DFT results

According to r2SCAN, cubic zirconium niobium carbide Zr3NbC4 (space group No. 221) has a work of adhesion at the interface with Cu(001) calculated with the r2SCAN functional of 1.83 J m-2 and a r2SCAN wetting ratio with Cu(001) of 0.52.

At the r2SCAN level, B33 TiNi shows a work of adhesion at the interface with Cu(001) calculated with the r2SCAN functional of 2.92 J m-2, an interfacial energy with Cu(001) (r2SCAN) of 1.14 J m-2 and a r2SCAN wetting ratio with Cu(001) of 0.837.

At the r2SCAN level, hexagonal ZrPtGa intermetallic (space group No. 190) shows a work of adhesion at the interface with Cu(001) calculated with the r2SCAN functional of 3.22 J m-2 and a r2SCAN wetting ratio with Cu(001) of 0.921.

At the r2SCAN level, cubic titanium tantalum carbide TiTa3C4 (space group No. 221) shows a work of adhesion at the interface with Cu(001) calculated with the r2SCAN functional of 1.85 J m-2.